Compound  Symmetry  Functional  Remark  ω_max(Γ) [cm-1]
CGe₂Pb₂Sn  I4̄m2  PET-OMAD-S (machine-learned potential)  without LO-TO splitting  402